Calculated properties

rev-vdW-DF2 predicts that an isolated sheet of TeSe$_2$ in R$\bar{3}$m (layer count 5) has an E$_{vac}$ − E$_{VBM}$ of 5.64 eV.

DFT (r2SCAN) predicts that the (10-10) surface of Cd2HgO3 in R-3m (5.9 Å film) has an E$_{vac}$ − E$_{VBM}$ of 5.17 eV.

hybrid DFT (HSE06) gives a (100) slab of MgH$_2$OCl$_2$ in Pnma (4.4 Å thick) an E$_{vac}$ − E$_{VBM}$ of 8.19 eV.

HSE12 predicts that a (100) slab of Zn$_6$S$_5$Se in C2 (5.7 Å thick) has an E$_{vac}$ − E$_{VBM}$ of 6.73 eV.

AM05 gives a (11$\bar{2}$0) slab of Cd$_4$ZnSe$_2$Te$_3$ in R3m (4.4 Å thick) an E$_{vac}$ − E$_{VBM}$ of 5.56 eV.

HISS predicts that an isolated sheet of Mg$_2$Al$_2$Se$_3$Te$_2$ in P$\bar{3}$m1 (layer count 2) has an E$_{vac}$ − E$_{VBM}$ of 5.92 eV.

hybrid DFT (HSE06) gives the (110) surface of NaTaN2 in I-42d (15.0 Å film) an E$_{vac}$ − E$_{VBM}$ of 4.37 eV.

hybrid DFT (HSE06) gives a (001) slab of ZnVO$_3$ in P$\bar{1}$ (5.0 Å thick) an E$_{vac}$ − E$_{VBM}$ of 6.79 eV.

DFT (PBEsol) gives a (110) thin film of Ga$_2$PAs (thickness ≈ 10 Å, Sb substituted for the outermost As) an E$_{vac}$ − E$_{VBM}$ of 4.67 eV.

hybrid DFT (HSE06) predicts that a (001) slab of Bi$_2$Te$_2$Se in P2$_1$/m (11.9 Å thick) has an E$_{vac}$ − E$_{VBM}$ of 4.47 eV.

DFT (r2SCAN) predicts that the (010) surface of CsZnAs in C2/m (4.2 Å film) has an E$_{vac}$ − E$_{VBM}$ of 3.40 eV.

TASK predicts that a (010) slab of BaO$_3$ in Aea2 (10.7 Å thick) has an E$_{vac}$ − E$_{VBM}$ of 4.09 eV.

r²SCAN-L gives an isolated sheet of Ga$_8$Te$_3$Se$_5$ in Cm (1L) (remark: doubtful) an E$_{vac}$ − E$_{VBM}$ of 5.66 eV.

HISS predicts that the (010) surface of Cd2SeTe in Cm (11.1 Å film) has an E$_{vac}$ − E$_{VBM}$ of 6.21 eV.

DFT (PBEsol) gives a (100) slab of Rb$_2$PdH$_4$ in P4$_2$/mnm (11.6 Å thick) an E$_{vac}$ − E$_{VBM}$ of 4.48 eV.

DFT-LDA predicts that neutral v$_{\mathrm{F}}$ (site 1 of 3) in a sheet of Ge$_2$SnF$_8$ (supercell size: 33 atoms) (remark: doubtful) has an E$_{vac}$ − E$_{VBM}$ of 6.21 eV.